{"formula": "OH-terminated α-quartz SiO2(0001) with 9.7 OH nm⁻² as geminal silanols", "case": "intact adsorbed BF3, adsorption density 0.70 nm⁻²", "xc": "r2SCAN on r2SCAN+rVV10 geometries", "shift of the vacuum level by the adsorbate (relative to the adsorbate-free surface) [eV]": 0.54}